Calculated properties

the reaction MoO(OH)Cl2* → MoO2Cl2* + H* on Si-terminated Mo5Si3(110) by rev-vdW-DF2 (remark: this method missed its lab check; a bond is so stretched that an adsorbate may be little more than its pieces; a lower path, on which other bonds change too, may exist; the barrier may be far too high, as the path may not begin at the reactant's lowest pose) -> activation barrier from the adsorbed reactant 1.51 eV